Relaxed structures from a DFT study of perovskite SrZrO3 with 2 Y for Zr and 1 O vacancy in 8 formula units; lowest arrangement found, stress-free

They can include metastable forms, forms that only their symmetry keeps from distorting, and reference structures, such as a clean host or a free molecule. Many lattices were held, and may come from another functional. Learned potentials proposed many of the starting structures, and made any amorphous part.

A crystal, started in the perovskite structure (23 O, 8 Sr, 2 Y and 6 Zr atoms), loosely relaxed in PBEsol with the lattice free:
39
Lattice="8.2139 -0.0323 0.0053 -0.0327 8.2681 -0.0127 0.0055 -0.0125 8.2488" pbc="T T T"
O 6.658 2.299 0.046
Sr 8.104 4.335 0.022
O 5.923 5.864 0.018
O 2.338 6.454 0.041
Sr 3.985 0.015 0.127
Sr 8.118 0.085 0.089
O 1.926 1.598 0.064
Sr 3.879 4.418 0.105
O 4.138 2.407 1.582
O 5.922 0.014 1.776
O 1.753 4.168 1.75
O -0.017 6.551 1.772
Zr 6.155 2.087 2.048
Zr 2.098 2.095 2.081
Zr 2.015 6.22 2.096
Zr 6.163 6.224 2.065
O 4.087 5.936 2.285
O 2.348 0.003 2.442
O 0.031 1.832 2.439
O 6.462 4.17 2.38
Sr 4.338 4.148 4.024
Sr 0.14 8.111 4.03
O 5.578 1.919 4.054
O 2.493 2.527 4.069
Sr 0.102 3.983 4.073
O 1.645 5.959 4.133
O 6.313 6.594 4.116
Sr 4.207 8.125 4.117
O 0.028 1.679 5.623
O 6.433 4.195 5.835
O 4.083 5.786 5.924
O 2.512 8.193 5.892
Y 6.29 2.025 6.141
Y 1.983 2.03 6.155
Zr 2.045 6.208 6.188
Zr 6.121 6.222 6.198
O 8.187 6.547 6.5
O 5.603 8.227 6.496
O 1.835 4.177 6.639

A crystal, started in the perovskite structure (23 O, 8 Sr, 2 Y and 6 Zr atoms), loosely relaxed in PBEsol with the lattice free:
39
Lattice="8.2262 0.0157 -0.0459 0.0156 8.2764 0.0011 -0.0464 0.0014 8.27" pbc="T T T"
Sr 0.021 8.17 0.028
O 4.257 2.16 1.639
O 1.535 4.125 1.772
O 4.1 5.542 1.805
Y 1.992 1.973 2.012
Zr 2.112 6.153 2.037
O 8.006 1.281 2.107
Zr 6.238 2.259 2.054
Y 6.208 6.087 2.092
O 2.695 8.116 2.222
O 0.102 6.578 2.392
O 6.576 4.085 2.612
Sr 4.138 4.088 4.011
O 5.869 1.744 4.071
O 2.321 2.404 4.144
Sr 0.325 4.236 4.107
O 2.347 5.812 4.135
O 5.886 6.802 4.136
Sr 8.033 8.244 4.213
Sr 3.955 0.09 4.317
O 1.806 0.006 5.787
O 8.183 2.491 5.836
O -0.018 5.973 5.908
O 5.757 4.228 5.955
Zr 6.115 6.281 6.145
Zr 1.987 2.092 6.154
Zr 6.158 2.118 6.159
Zr 2.058 6.23 6.153
O 6.507 0.106 6.417
O 4.084 1.843 6.431
O 4.082 6.612 6.426
O 2.217 4.157 6.535
Sr 0.074 4.239 8.023
O 1.745 1.618 8.126
Sr 4.158 4.06 8.103
Sr 3.758 0.072 8.206
O 6.424 2.511 8.229
O 6.46 6.15 8.194
O 1.807 6.504 8.219

A crystal, started in the perovskite structure (23 O, 8 Sr, 2 Y and 6 Zr atoms), loosely relaxed in PBEsol with the lattice free:
39
Lattice="8.2832 0.0045 -0.0256 0.0046 8.2612 -0.0342 -0.0256 -0.0343 8.2367" pbc="T T T"
O 1.777 5.826 -0.017
Sr 0.025 8.088 0.045
Sr 0.139 3.962 0.144
O 5.925 0.052 1.71
O 0.038 1.727 1.695
O 2.574 8.246 1.694
O 4.202 5.648 1.756
Zr 6.239 2.082 1.947
Y 6.346 6.145 1.937
Zr 2.091 1.999 1.991
Zr 2.17 6.189 1.987
O 6.795 4.024 2.16
O 4.161 2.302 2.282
O 1.803 4.058 2.271
O 0.209 6.662 2.291
Sr 4.245 0.105 3.803
Sr 4.046 4.184 3.91
O 1.735 1.749 4.015
O 6.445 1.838 4.038
Sr 0.065 3.82 4.036
O 2.677 6.413 4.006
Sr 8.177 0.032 4.086
O 6.28 6.46 4.186
O 2.185 4.041 5.739
O 4.058 1.631 5.868
O 5.723 4.158 5.872
Zr 2.006 1.982 6.075
Zr 6.172 2.102 6.107
Y 2.203 6.223 6.123
Zr 6.028 6.226 6.19
O 1.384 -0.017 6.265
O 8.191 2.486 6.255
O 6.471 0.018 6.414
O 4.19 6.486 6.775
O 6.987 5.911 7.928
O 2.303 2.238 8.141
O 5.821 2.327 8.148
Sr 4.003 4.103 8.095
Sr 4.207 0.285 8.165

A crystal, started in the perovskite structure (23 O, 8 Sr, 2 Y and 6 Zr atoms), loosely relaxed in PBEsol with the lattice free:
39
Lattice="8.2664 0.0468 -0.0009 0.0467 8.278 -0.0072 -0.0009 -0.0072 8.2212" pbc="T T T"
Sr 4.254 0.236 0.017
O 6.375 1.772 0.004
O 1.715 2.367 0.034
O 2.418 5.766 0.014
Sr 0.188 0.307 0.103
Sr 0.171 4.259 0.104
Sr 4.39 4.29 0.116
O 0.156 6.574 1.483
O 2.437 0.085 1.729
O 6.584 4.14 1.743
O 4.143 2.471 1.805
Zr 2.121 6.261 2.03
Zr 2.091 2.125 2.059
Zr 6.21 2.146 2.071
Y 6.325 6.301 2.08
O 0.026 1.772 2.29
O 5.883 0.156 2.45
O 1.777 4.169 2.41
O 4.147 5.92 2.395
Sr 3.947 3.991 3.984
O 1.823 6.763 4.025
Sr 4.031 8.216 3.988
Sr 8.143 0.098 4.058
O 2.4 1.876 4.127
O 6.004 2.556 4.131
Sr 8.188 3.999 4.116
O 7.056 6.156 4.303
O 4.225 5.913 5.539
O 5.925 0.059 5.844
O 8.238 1.831 5.897
O 1.605 4.128 5.879
Y 2.218 6.211 6.111
Zr 6.057 6.244 6.074
Zr 2.064 2.126 6.193
Zr 6.207 2.151 6.172
O 4.125 2.43 6.478
O 6.575 4.245 6.496
O 2.181 0.084 6.609
O 5.896 6.537 8.08

A crystal, started in the perovskite structure (Sr8Y2Zr6O23), relaxed in PBEsol with the lattice free:
{"group": "Pm", "cell": {"a": 8.257, "b": 8.204, "c": 8.274, "beta": 90.72}, "sites": [["O", "1a", 0.2958, 0, 0.7895], ["O", "1a", 0.72, 0, 0.709], ["O", "1a", 0.8146, 0, 0.268], ["O", "1b", 0.1989, 0.5, 0.7181], ["O", "1b", 0.2888, 0.5, 0.3337], ["O", "1b", 0.6904, 0.5, 0.2216], ["O", "1b", 0.774, 0.5, 0.7903], ["O", "2c", 0.2137, 0.1854, 0.5051], ["O", "2c", 0.2859, 0.2878, 0.9924], ["O", "2c", 0.4989, 0.2888, 0.7117], ["O", "2c", 0.5073, 0.182, 0.2743], ["O", "2c", 0.7177, 0.2107, 0.9939], ["O", "2c", 0.7812, 0.2888, 0.4973], ["O", "2c", 0.993, 0.2926, 0.208], ["O", "2c", 0.9958, 0.2107, 0.7801], ["Sr", "1a", 0.478, 0, 0.5167], ["Sr", "1a", 0.5019, 0, 0.0084], ["Sr", "1a", 0.9592, 0, 0.9954], ["Sr", "1a", 0.9796, 0, 0.5262], ["Sr", "1b", 0.0052, 0.5, 0.4817], ["Sr", "1b", 0.0154, 0.5, 0.9813], ["Sr", "1b", 0.51, 0.5, 0.9699], ["Sr", "1b", 0.5338, 0.5, 0.4965], ["Y", "2c", 0.2551, 0.2647, 0.2552], ["Zr", "2c", 0.2473, 0.2476, 0.7471], ["Zr", "2c", 0.7474, 0.2511, 0.7462], ["Zr", "2c", 0.7485, 0.2483, 0.2465]]}

A crystal, started in the perovskite structure (Sr8Y2Zr6O23), relaxed in r2SCAN+rVV10 with the lattice free:
{"group": "Pm", "cell": {"a": 8.28, "b": 8.221, "c": 8.3, "beta": 90.63}, "sites": [["O", "1a", 0.2938, 0, 0.789], ["O", "1a", 0.7202, 0, 0.7115], ["O", "1a", 0.8136, 0, 0.2676], ["O", "1b", 0.2008, 0.5, 0.7179], ["O", "1b", 0.2886, 0.5, 0.3305], ["O", "1b", 0.6919, 0.5, 0.2228], ["O", "1b", 0.7736, 0.5, 0.7886], ["O", "2c", 0.2132, 0.1865, 0.5053], ["O", "2c", 0.2861, 0.2857, 0.9922], ["O", "2c", 0.4989, 0.2872, 0.7114], ["O", "2c", 0.5075, 0.1829, 0.275], ["O", "2c", 0.7172, 0.2129, 0.9941], ["O", "2c", 0.7816, 0.2869, 0.4975], ["O", "2c", 0.9929, 0.2908, 0.2075], ["O", "2c", 0.9958, 0.2122, 0.7805], ["Sr", "1a", 0.4796, 0, 0.5171], ["Sr", "1a", 0.5019, 0, 0.0065], ["Sr", "1a", 0.9621, 0, 0.9957], ["Sr", "1a", 0.9789, 0, 0.5258], ["Sr", "1b", 0.0056, 0.5, 0.4823], ["Sr", "1b", 0.0142, 0.5, 0.9818], ["Sr", "1b", 0.51, 0.5, 0.9719], ["Sr", "1b", 0.532, 0.5, 0.4963], ["Y", "2c", 0.2548, 0.2634, 0.2548], ["Zr", "2c", 0.2473, 0.2475, 0.7469], ["Zr", "2c", 0.7474, 0.2512, 0.7465], ["Zr", "2c", 0.7485, 0.248, 0.2467]]}

A crystal, started in the perovskite structure (Sr8Y2Zr6O23), relaxed in LDA with the lattice free:
{"group": "Pm", "cell": {"a": 8.186, "b": 8.127, "c": 8.205, "beta": 90.78}, "sites": [["O", "1a", 0.2981, 0, 0.7889], ["O", "1a", 0.7188, 0, 0.707], ["O", "1a", 0.8162, 0, 0.269], ["O", "1b", 0.1966, 0.5, 0.718], ["O", "1b", 0.2884, 0.5, 0.3351], ["O", "1b", 0.6887, 0.5, 0.2209], ["O", "1b", 0.7746, 0.5, 0.793], ["O", "2c", 0.2121, 0.1846, 0.5048], ["O", "2c", 0.2878, 0.2883, 0.9924], ["O", "2c", 0.4987, 0.2903, 0.7102], ["O", "2c", 0.5072, 0.1807, 0.2756], ["O", "2c", 0.7164, 0.2088, 0.9941], ["O", "2c", 0.7829, 0.2903, 0.4973], ["O", "2c", 0.9931, 0.2935, 0.2058], ["O", "2c", 0.996, 0.2092, 0.7816], ["Sr", "1a", 0.4765, 0, 0.5176], ["Sr", "1a", 0.5003, 0, 0.01], ["Sr", "1a", 0.959, 0, 0.9972], ["Sr", "1a", 0.9785, 0, 0.5273], ["Sr", "1b", 0.0064, 0.5, 0.4799], ["Sr", "1b", 0.017, 0.5, 0.9804], ["Sr", "1b", 0.5107, 0.5, 0.969], ["Sr", "1b", 0.5349, 0.5, 0.4953], ["Y", "2c", 0.2549, 0.2641, 0.255], ["Zr", "2c", 0.2473, 0.2477, 0.7467], ["Zr", "2c", 0.7474, 0.251, 0.7465], ["Zr", "2c", 0.7484, 0.2483, 0.2466]]}
